Se<sub>4</sub>Sn<sub>3</sub>Sr (space group Pm-3m, cubic)
functional: r²SCAN+rVV10
net moment: 0.00 μB/atom

CsBiSiS4 (space group P21/c)
functional: DFT (r2SCAN)
computed band gap: 2.82 eV